Calculations on a Ga atom (bonded to 4 O; 3.25 Å from the defect) at an O vacancy holding two H (charge 0; as two H on metals; the missing O was bonded to 1 In, 1 Ga and 2 Zn; nearest metals Ga at 1.8 Å, Zn at 2.0 Å, In at 2.2 Å, Zn at 2.3 Å and In at 3.6 Å) in a-InGaZnO4 model prepared by cooling at 270 K/ps with DFT-r2SCAN (remark: such values missed their lab check; a learned potential made the glass) yield a C_Q(⁷¹Ga) of 21.5 MHz and an asymmetry parameter η of the electric field gradient tensor of 0.71.